First-principles data

r²SCAN+rVV10 run on monoclinic CdGa2Cl8 [C2/m] finished: centroid of the Cd-projected phonon DOS = 95 1/cm, centroid of the Ga-projected phonon DOS = 192 1/cm, centroid of the Cl-projected phonon DOS = 177 1/cm
r2SCAN run on tetragonal SrRh2Ge2 [I4/mmm] finished: centroid of the Sr-projected phonon DOS = 119 1/cm, centroid of the Rh-projected phonon DOS = 166 1/cm, centroid of the Ge-projected phonon DOS = 186 1/cm
r2SCAN run on rhombohedral Ba3AgSbO6 [R-3c] finished: centroid of the Ag-projected phonon DOS = 81 1/cm, centroid of the Ba-projected phonon DOS = 106 1/cm, centroid of the Sb-projected phonon DOS = 229 1/cm, centroid of the O-projected phonon DOS = 357 1/cm
r²SCAN+U run on triclinic BaCoRhO6 [P1] finished: mean phonon frequency = 364 1/cm, Debye temperature θD from the average phonon frequency = 697 K, largest phonon band gap = 91 1/cm, zero-point energy = 67.6 meV atom⁻¹, cV(298 K) = 0.428 J g⁻¹ K⁻¹
r²SCAN+U+rVV10 run on β-TiBr3 finished: centroid of the Ti-projected phonon DOS = 208 1/cm, centroid of the Br-projected phonon DOS = 113 1/cm
r2SCAN run on orthorhombic SrSnS3 [Cmcm] finished: centroid of the Sr-projected phonon DOS = 114 1/cm, centroid of the Sn-projected phonon DOS = 131 1/cm, centroid of the S-projected phonon DOS = 221 1/cm
r²SCAN+rVV10 run on orthorhombic BiSF [Pnma] finished: centroid of the Bi-projected phonon DOS = 79 1/cm, centroid of the S-projected phonon DOS = 232 1/cm, centroid of the F-projected phonon DOS = 216 1/cm
r2SCAN run on tetragonal SrN2 [I4/mmm] finished: mean phonon frequency = 349 1/cm, Debye temperature θD from the average phonon frequency = 670 K, largest phonon band gap = 1008 1/cm, zero-point energy = 65.0 meV atom⁻¹, cV(298 K) = 0.524 J g⁻¹ K⁻¹
r2SCAN run on tetragonal Li2AgSbS4 [I-4] finished: centroid of the Li-projected phonon DOS = 311 1/cm, centroid of the Ag-projected phonon DOS = 68 1/cm, centroid of the Sb-projected phonon DOS = 156 1/cm, centroid of the S-projected phonon DOS = 226 1/cm
r2SCAN run on monoclinic Sr2Mg2P3 [C2/m] finished: centroid of the Sr-projected phonon DOS = 113 1/cm, centroid of the Mg-projected phonon DOS = 249 1/cm, centroid of the P-projected phonon DOS = 232 1/cm
r2SCAN run on orthorhombic MgSi2B12 [Pnma] finished: centroid of the Mg-projected phonon DOS = 262 1/cm, centroid of the Si-projected phonon DOS = 409 1/cm, centroid of the B-projected phonon DOS = 691 1/cm
r2SCAN run on Mg6MnSe8 [Fm-3m] finished: mean phonon frequency = 169 1/cm, Debye temperature θD from the average phonon frequency = 323 K, largest phonon band gap = 0 1/cm, zero-point energy = 31.3 meV atom⁻¹, cV(298 K) = 0.423 J g⁻¹ K⁻¹
r2SCAN run on monoclinic CsLiCrO4 [P2_1/c] finished: centroid of the Cs-projected phonon DOS = 56 1/cm, centroid of the Li-projected phonon DOS = 414 1/cm, centroid of the Cr-projected phonon DOS = 446 1/cm, centroid of the O-projected phonon DOS = 421 1/cm
r²SCAN+rVV10 run on rhombohedral CdInSbS [R3m] finished: mean phonon frequency = 139 1/cm, Debye temperature θD from the average phonon frequency = 267 K, largest phonon band gap = 37 1/cm, zero-point energy = 25.9 meV atom⁻¹, cV(298 K) = 0.250 J g⁻¹ K⁻¹
r²SCAN+U run on trigonal MgMnTeO6 [P-31c] finished: centroid of the Mg-projected phonon DOS = 259 1/cm, centroid of the Mn-projected phonon DOS = 359 1/cm, centroid of the Te-projected phonon DOS = 255 1/cm, centroid of the O-projected phonon DOS = 493 1/cm
r²SCAN+rVV10 run on ZnC4N2S4O8F12 [P21/c] finished: centroid of the Zn-projected phonon DOS = 166 1/cm, centroid of the C-projected phonon DOS = 969 1/cm, centroid of the N-projected phonon DOS = 616 1/cm, centroid of the S-projected phonon DOS = 651 1/cm, centroid of the O-projected phonon DOS = 505 1/cm, centroid of the F-projected phonon DOS = 386 1/cm